Crystal; Space group; Method; Transverse speed of sound in a polycrystal [km/s]; Elastic Debye temperature [K]
MnCN2 (manganese(II) carbodiimide); P-6m2; r2SCAN meta-GGA; 3.017; 449.0